First-principles data

Formula & Symmetry & Functional & Result \\
\hline
BaPt4Sb6 & C2/c & r2SCAN+rVV10 & mean atoms-in-molecules (AIM) basin volume for Ba 26.0 Å^3; mean atoms-in-molecules (AIM) basin volume for Pt 25.4 Å^3; mean atoms-in-molecules (AIM) basin volume for Sb 23.7 Å^3 \\
tetragonal La$_2$RhTl$_8$ & P4/mmm & r2SCAN meta-GGA & mean atoms-in-molecules (AIM) basin volume for La 23.9 Å^3; mean atoms-in-molecules (AIM) basin volume for Rh 20.5 Å^3; mean atoms-in-molecules (AIM) basin volume for Tl 28.6 Å^3 \\
Bi2V3(PO4)6 & P1 & r2SCAN+U & mean atoms-in-molecules (AIM) basin volume for Bi 19.6 Å^3; mean atoms-in-molecules (AIM) basin volume for V 6.9 Å^3; mean atoms-in-molecules (AIM) basin volume for P 2.8 Å^3; mean atoms-in-molecules (AIM) basin volume for O 15.2 Å^3 \\
triclinic BaCu$_2$Te$_2$Se$_6$ & P$\bar{1}$ & r2SCAN+rVV10 & mean atoms-in-molecules (AIM) basin volume for Ba 28.1 Å^3; mean atoms-in-molecules (AIM) basin volume for Cu 13.4 Å^3; mean atoms-in-molecules (AIM) basin volume for Te 30.0 Å^3; mean atoms-in-molecules (AIM) basin volume for Se 30.7 Å^3 \\